r2SCAN+U predicts that Na2NiRhO6 [R3, #146] has a largest atomic magnetic moment of 1.11 μ_B, a spontaneous magnetization of 0.00 T and an E(lowest non-FM order) − E(FM) of -9 meV per magnetic atom. r2SCAN+rVV10 predicts that iron(III) niobate (FeNbO4) [I41md, #109] has a largest altermagnetic band splitting of 0.81 eV, an avg. altermagnetic splitting ΔE_avg of 0.164 eV and an E(lowest non-altermagnetic order) − E(lowest altermagnetic order) of 41.8 meV per magnetic atom.